{"formula": "clean TiN(100)", "case": "reaction [C4H9N]H* + Ru(EtCp)2 → [C4H9N]Ru(EtCp)* + EtCpH (Ru(EtCp)2 = bis(ethylcyclopentadienyl)ruthenium) at a full inhibitor layer of butylamine (bound by BuNH2 → C4H10N* + ½ H2; 5.6 per nm²), less one molecule per cell,, 10 Pa gas pressure, 1.78 nm² cell", "xc": "transition-state theory on rev-vdW-DF2//r2SCAN+rVV10", "remark": "not checked against measurements; a lower path may exist; from a constrained structure, not a true saddle; the final products' energy is unknown; with estimated vibrations", "log10(r_net / s⁻¹) per site at 150 °C, competing reactions neglected": -67.8, "log10(r_net / s⁻¹) per site at 250 °C, competing reactions neglected": -55.0, "log10(r_net / s⁻¹) per site at 350 °C, competing reactions neglected": -46.3}
{"formula": "lone Au adatom on a suspended 1H-MoS₂ sheet, one layer thick, where the three S columns around one ring are vacant", "case": "adatom at its adsorption site, supercell with 75 sheet atoms", "xc": "r2SCAN+rVV10", "E_HOMO − E_vac (atom side) [eV]": -5.59, "lowest unoccupied eigenvalue aligned to the electrostatic vacuum potential on the atom's side [eV]": -5.25}
{"formula": "bare W(110)", "case": "H2O adsorbed on a full inhibitor layer of methoxytrimethylsilane (bound by SiMe3(OMe) → SiC4H11O* + ½ H2; 2.7 per nm²), 1.48 nm² cell", "xc": "transition-state theory on r2SCAN+rVV10", "remark": "this method missed its lab check on layers' densities and losses; some of the layer's molecules broke further as it was packed", "E_a(molecular desorption, 250 °C) in the Arrhenius rate law [eV]": 0.41, "log₁₀ of the Arrhenius prefactor for desorption of the intact molecule, in s⁻¹, at 250 °C": 16.1, "common logarithm of k_des in s⁻¹ for the molecularly adsorbed species leaving intact at 150 °C": 11.2, "common logarithm of k_des in s⁻¹ for the molecularly adsorbed species leaving intact at 250 °C": 12.2, "common logarithm of k_des in s⁻¹ for the molecularly adsorbed species leaving intact at 350 °C": 12.8}
{"formula": "bulk CoCl2", "sg": "R-3m", "case": "etch reaction CoCl2(s) + HCOOH(g) → CoCl(HCOO)(g) + HCl(g)", "xc": "rev-vdW-DF2//r2SCAN+rVV10", "remark": "only r2SCAN+rVV10 has a lab check's verdict", "net reaction energy per atom removed [eV]": 2.22}
{"formula": "gaseous Te(SMe)2", "case": "name: bis(methanethiolato)tellurium", "xc": "ωB97M-V//ωB97X-D3(BJ)", "Te 5p AO contribution to the ionized MO (vertical ionization) [%]": 77, "S 3p AO contribution to the ionized MO (vertical ionization) [%]": 15, "hole-orbital RMS radius (vertical ionisation) [Å]": 1.9}
{"formula": "am-In₂O₃", "case": "O atom (neighbours In at 2.12 Å (which has 6 O), In at 2.19 Å (6 O), In at 2.22 Å (6 O), In at 2.30 Å (6 O); 2.67 Å from the defect) at interstitial H (charge -1; as H on metal; nearest metals In at 1.8 Å, In at 2.0 Å, In at 2.2 Å, In at 3.0 Å and In at 3.4 Å)", "xc": "LAK on r2SCAN geometries", "remark": "such values missed their lab check; a learned potential made the glass; usually not the lowest form at this charge; includes a lasting rearrangement of the glass", "C_Q(¹⁷O) [MHz]": 2.39, "electric field gradient asymmetry parameter": 0.62}
{"formula": "Hf₀.₅Zr₀.₅O₂ with the monoclinic P21/c structure and dual cation substitution by Y (6.25%) and Ta (6.25%)", "case": "coherent with the (001) plane of the polar phase at +2% biaxial strain, in its own most stable orientation, one SQS supercell (Hf₁₄Zr₁₄Y₂Ta₂O₆₄)", "xc": "PBEsol", "remark": "not checked against measurements", "shortest axis of the pseudocubic unit cell [Å]": 5.139, "intermediate edge length of the pseudocubic cell [Å]": 5.145, "long-axis lattice parameter of the pseudocubic cell [Å]": 5.352}
{"formula": "aqueous-phase scission of the germanium–oxygen bond in Ge(OH)F₂-OGe(OH)₃ (a molecular model for GeO₂) by HF", "case": "3 additional explicit water molecules, 1 M etchant, associative pathway, not the lowest path found", "xc": "ωB97M-V/C-PCM//B3LYP-D4", "remark": "this method missed its lab check", "Δ‡G at 25 °C (greatest increase from the reactants or any preceding local minimum) [kJ/mol]": 55.4}
{"formula": "amorphous InGaZnO4 (cooled at 270 K/ps)", "case": "O atom (bonded to 2 In, 1 Ga and 1 Zn; 3.77 Å from the defect) at an O vacancy (charge +2; the missing O was bonded to 1 In, 1 Ga and 1 Zn; nearest metals Ga at 1.7 Å, Zn at 2.4 Å, In at 2.9 Å, Zn at 3.1 Å and In at 3.6 Å)", "xc": "r2SCAN", "remark": "not checked against measurements; a learned potential made the glass; the structure isn't a minimum in HSE06; without the cell's charged background, about 0.2 eV higher per unit of positive charge; with the core hole its sign may differ", "initial-state O 1s core-level shift (CLS) from the mean O binding energy in the defect-free film [eV]": 0.09, "O 1s BE shift (initial state only, same atom, defective minus pristine) [eV]": 0.01}
{"formula": "sodium–zinc neutral-atom pair in isolation", "case": "lowest state identified, spin-unrestricted SCF", "xc": "scalar-relativistic r2SCAN", "⟨S^2⟩ at 2.8 Å separation": 0.76}
{"formula": "aluminium nitride (AlN)", "case": "vacant Al site, charge 0, spin 3/2, about C3v symmetry, nucleus: N with 3 Al at 1.86 to 1.88 Å, with the most spin, mean of 3 alike", "xc": "HSE06", "isotropic ¹⁴N hfcc [MHz]": 10.5, "dipolar hyperfine coupling T of ¹⁴N (A∥ = A_iso + 2T) [MHz]": 10.8, "e²Qq/h (¹⁴N) [MHz]": 4.70, "asymmetry parameter η": 0.03, "N↑ − N↓ in the atom's Voronoi cell [electrons]": 0.709, "local s-channel spin population (PAW-sphere projection) [electrons]": 0.020}
{"formula": "tetragonal (P42/nmc) ZrO2 with Ba on 3.12% of the cation sites and compensating vacancies on 1.56% of the O sites", "case": "clamped to the polar phase's (001) plane at -3% biaxial strain, in its own lowest orientation, one quasi-random Zr31BaO63 cell", "xc": "LDA", "remark": "the same calculation in r2SCAN+rVV10 missed its lab check; functionals disagree widely", "average low-frequency dielectric constant at constant strain": 37.5, "through-thickness static dielectric constant κ at constant strain, for a film with its fourfold axis along the normal": 22.2, "lowest eigenvalue of the clamped static dielectric tensor": 22.2, "intermediate principal component of the static permittivity tensor (clamped)": 41.8, "maximum principal static dielectric constant, strain-clamped": 48.6}